Crystal  Symmetry  System  Theory  Remark  Result
purpurite (MnPO4)  -  O 1s  HSE06 hybrid DFT  -  BE relative to the VBM 527.95 eV
LaCoAl4  Pmma  -  r2SCAN meta-GGA  -  plasma frequency along the a axis 1.6 eV; plasma energy ħω_p in the b direction 1.4 eV; ω_p (E ∥ c) 1.9 eV
CoP2O6  C2/c  -  r2SCAN+U  may be too low, without LO-TO splitting  high-frequency edge of the phonon DOS 1354 cm⁻¹
Ga2Te2S  Imm2  -  r2SCAN and r2SCAN+rVV10  -  index of refraction for a-polarized light 2.888; index of refraction for b-polarized light 2.876; index of refraction for c-polarized light 2.690